Computed values

We ran HSE06 on interstitial O in HfO2 (Pca21) (charge -1, spin 1/2, about C1 symmetry, nucleus: Hf with 7 O at 2.05 to 2.21 Å, 2.07 Å from the atom with the most spin) (remark: this charge is never the stable one; the electron may be partly the host's own; the isotropic part lacks core polarization) and found that its ¹⁷⁷Hf A-tensor eigenvalue of smallest magnitude is -11.3 MHz, its ¹⁷⁷Hf principal hyperfine coupling constant (middle by magnitude) is -11.4 MHz and its largest-magnitude principal value of the ¹⁷⁷Hf hyperfine tensor is -12.7 MHz.
When the V_Zr defect in HfO4Zr (Pc, No. 7) (polar orthorhombic phase, Hf and Zr in alternate (001) planes, charge -1, spin 1/2, about C1 symmetry, nucleus: Hf with 7 O at 2.05 to 2.32 Å, 4.18 Å from the atom with the most spin) is calculated with HSE06 (remark: the state is in doubt; the isotropic part lacks core polarization), the ¹⁷⁷Hf A-tensor eigenvalue of smallest magnitude is 0.85 MHz, the ¹⁷⁷Hf principal hyperfine coupling constant (middle by magnitude) is 0.90 MHz and the largest-magnitude principal value of the ¹⁷⁷Hf hyperfine tensor is 1.39 MHz.